First-principles data

compound	symmetry	system	theory	remark	result
Ag1 Ga5 Mg4	P4/mmm, No. 123	(101) surface, 11.9 Å film	BEEF-vdW	-	DOS near EF (about ±0.2 eV) 0.330 states/eV per atom
Sn3Te4	R-3m	neutral Ne interstitial, 28-atom cell	HSE06	doubtful	DOS near EF (about ±0.4 eV) 0.425 states/eV per atom
MgAl2Se4	I-4	neutral Mg vacancy, 35-atom cell	r2SCAN	-	total spin moment ms of the cell 2 Bohr magnetons; largest on-site spin moment 0.253 Bohr magnetons
Ag5SnSe6	C2/m	(010) surface, 11.6 Å film	LDA	-	DOS near EF (about ±0.2 eV) 0.484 states/eV per atom
Ni2 Ru5	R-3m, No. 166	(10-11) surface, 11.4 Å film	r2SCAN	-	mean nearest-neighbour distance 2.520 Å; film thickness (nucleus to nucleus) 10.41 Å; closest atom–atom distance 2.410 Å
As1 Sc1 Y1	P4/nmm, No. 129	(101) surface, 14.4 Å film	r2SCAN+SOC	-	DOS near EF (about ±0.2 eV) 1.022 states/eV per atom
ordered Zr0.5Ti0.5SiO4	I-4m2, No. 119	-	r2SCAN	-	theoretical bandgap energy 2.9 eV
Au1 Ga4 Pd3 Sr2	P-4m2, No. 115	Zn_Ga center (site 1 of 3), 1 in 16	HSE06	doubtful: it includes the strain energy of another functional's geometry	substitution energy 0.3 eV
C1 N1 Nb2	P-6m2, No. 187	O_N center (site 2 of 2), 1 in 12	PBEsol	-	DOS near EF (about ±0.4 eV) 0.448 states/eV per atom
As6 La5 Y1	C2/m, No. 12	(010) surface, 12.8 Å film	HSE06	-	theoretical bandgap energy 0.2 eV
TiRhCoZn	F-43m	(110) surface, 10.4 Å film	r2SCAN	-	surface energy 2.4 J m-2
Ag1 Sr2 Zn1	Amm2, No. 38	-	optB88-vdW	doubtful: it includes the strain energy of another functional's geometry	formation energy per atom -0.3 eV/atom
Ca2 F2 S1	P-3m1, No. 164	-	HSE06	-	formation energy per atom -3.3 eV/atom
A15 Cr3Rh	-	-	PBEsol	-	DOS near EF (about ±0.4 eV) 1.412 states/eV per atom
Li2 Lu3 Na1 Rh3 Sb3	Imm2, No. 44	-	PBEsol	doubtful: two programs disagree under PBEsol	electron effective mass m* 1.34 m_0
Pd8Zn2Sb	C2/m	(110) surface, 11.6 Å film	optPBE-vdW	-	theoretical bandgap energy 0.0 eV
Au2 Bi1 Pd2	-	(100)-oriented film, about 14 Å thick (on the ordered crystal's own axes)	HSE12	-	theoretical bandgap energy 0.0 eV
TaCu3Zn2	P4/mmm	neutral H interstitial, 24-atom cell, from the pure elements	r2SCAN+SOC	doubtful	energy of formation -0.1 eV
H3 Rb1 Si1	P2_1/m, No. 11	neutral Rb_i center, 30-atom cell, from the pure elements	r2SCAN	-	energy of formation 1.7 eV
Ag2 Ca1 In5	Immm, No. 71	Li_Ag center, 1 in 6	LDA	-	DOS near EF (about ±0.4 eV) 0.329 states/eV per atom
WMoAl2N4	P3m1	-	HSE06	doubtful: it includes the strain energy of another functional's geometry	formation energy per atom -0.7 eV/atom
ordered Ge0.5625Si0.4375	Cm, No. 8	neutral V_Si center (site 1 of 7), 48-atom cell, Si-rich	rSCAN	doubtful: it includes the strain energy of another functional's geometry	energy of formation 3.1 eV
ordered Cd0.5Hg0.5Se0.5Te0.5	P3m1, No. 156	-	HSE06	-	theoretical HOMO-LUMO gap 0.016 eV
Al8 Co4 Ni1 Pt1 Ru2	I4/mmm, No. 139	-	LDA	-	cell volume per atom 12 Å³/atom